Calculated properties

InAsSe3 in Cmc21 | r²SCAN+SOC (remark: The undoped crystal's own electrons and holes change the coefficient by 10 μV/K or more up to 10¹⁸ per cm³ at 900 K, and the second set's often at heavier doping and lower temperature too. Those values hang on the gap, and on giving electrons and holes the same relaxation time. r2SCAN usually makes a gap too narrow. HSE06 gives these bands a gap of 1.12 eV) | σ/τ at zero doping and T = 600 K: 0.0010 ×10¹⁸ per Ω m s | σ/τ at zero doping and T = 900 K: 0.040 ×10¹⁸ per Ω m s
Cu<sub>2</sub>InBS<sub>4</sub> in I-4 | r²SCAN+SOC | intrinsic a-axis conductivity per unit relaxation time (σ<sub>a</sub>/τ) at T = 900 K: 0.0010 ×10¹⁸ per Ω m s | undoped electrical conductivity over relaxation time along the c axis at 900 K: 0.00090 ×10¹⁸ per Ω m s
ordered SnTe<sub>0.75</sub>Se<sub>0.25</sub> in Cmmm | r²SCAN+SOC (remark: The undoped crystal's own electrons and holes change the coefficient by 10 μV/K or more up to 10¹⁹ per cm³ at 300 K, up to 10¹⁹ at 600 K and up to 10²⁰ at 900 K, and the second set's often at heavier doping and lower temperature too. Those values, of which some even have their sign reversed, hang on the overlap, and on giving electrons and holes the same relaxation time. r2SCAN can close a real gap. HSE06 gives these bands no gap) | σ/τ at zero doping and T = 300 K: 2.8 ×10¹⁸ per Ω m s | σ/τ at zero doping and T = 600 K: 5.2 ×10¹⁸ per Ω m s | σ/τ at zero doping and T = 900 K: 10 ×10¹⁸ per Ω m s
WS2 in P-6m2 | r²SCAN+SOC (remark: The undoped crystal's own electrons and holes change the coefficient by 10 μV/K or more up to 10¹⁸ per cm³ at 900 K, and the second set's often at heavier doping and lower temperature too. Those values hang on the gap, and on giving electrons and holes the same relaxation time. r2SCAN usually makes a gap too narrow. HSE06 gives these bands a gap of 1.59 eV) | intrinsic a-axis conductivity per unit relaxation time (σ<sub>a</sub>/τ) at T = 600 K: 9.1e-05 ×10¹⁸ per Ω m s | intrinsic a-axis conductivity per unit relaxation time (σ<sub>a</sub>/τ) at T = 900 K: 0.0080 ×10¹⁸ per Ω m s
ordered Cd<sub>0.5</sub>Zn<sub>0.5</sub>Se in I-42d | r²SCAN+SOC | intrinsic a-axis conductivity per unit relaxation time (σ<sub>a</sub>/τ) at T = 900 K: 0.0017 ×10¹⁸ per Ω m s | undoped electrical conductivity over relaxation time along the c axis at 900 K: 0.0017 ×10¹⁸ per Ω m s
TaSe<sub>3</sub> in P2<sub>1</sub>/m | r²SCAN+SOC (remark: The undoped crystal's own electrons and holes change the coefficient by 10 μV/K or more up to 10²⁰ per cm³ at 300 K, up to 10²¹ at 600 K and up to 10²¹ at 900 K, and the second set's often at heavier doping and lower temperature too. Those values hang on the overlap, and on giving electrons and holes the same relaxation time. r2SCAN can close a real gap. HSE06 gives these bands no gap) | σ/τ at zero doping and T = 300 K: 13 ×10¹⁸ per Ω m s | σ/τ at zero doping and T = 600 K: 17 ×10¹⁸ per Ω m s | σ/τ at zero doping and T = 900 K: 19 ×10¹⁸ per Ω m s
InTe in R3m | r²SCAN+SOC (remark: The undoped crystal's own electrons and holes change the coefficient by 10 μV/K or more up to 10¹⁸ per cm³ at 900 K, and the second set's often at heavier doping and lower temperature too. Those values hang on the gap, and on giving electrons and holes the same relaxation time. r2SCAN usually makes a gap too narrow. HSE06 gives these bands a gap of 0.90 eV) | intrinsic a-axis conductivity per unit relaxation time (σ<sub>a</sub>/τ) at T = 600 K: 0.0064 ×10¹⁸ per Ω m s | intrinsic a-axis conductivity per unit relaxation time (σ<sub>a</sub>/τ) at T = 900 K: 0.098 ×10¹⁸ per Ω m s | undoped electrical conductivity over relaxation time along the c axis at 600 K: 0.017 ×10¹⁸ per Ω m s | undoped electrical conductivity over relaxation time along the c axis at 900 K: 0.23 ×10¹⁸ per Ω m s
Ag<sub>2</sub>InBSe<sub>4</sub> in I-4 | HSE06+SOC | σ/τ at zero doping and T = 900 K: 0.00081 ×10¹⁸ per Ω m s